Calculated properties

[HSE06] Mn2Ag2AsS6 in C2/m, spin-unpolarized: theoretical Eg = 0.00 eV
[evGW0@r²SCAN] C4H12Br4FeP in F-43m, at 1.5 gigapascals: theoretical Eg = 5.39 eV
[HSE06] LiZrPt2 in P4/mmm: theoretical Eg = 0.00 eV
[HSE06] MoW5Ir4Ni2 in Cm, ε_biax = +2.4% in the (001) plane: theoretical Eg = 0.00 eV
[PBEsol+D3] SbAlPAs in Cm: theoretical Eg = 0.00 eV
[evGW0@r²SCAN] GaNbF8 in Cmmm: theoretical Eg = 8.48 eV
[HSE06+D3] Ga6Al2Se5S3 in P3m1, +3% biaxial strain in the (0001) plane, other dimensions held: theoretical Eg = 1.78 eV
[LDA] MgY2Se4 in I-4, on the lattice of MgIn2Se4: theoretical Eg = 1.93 eV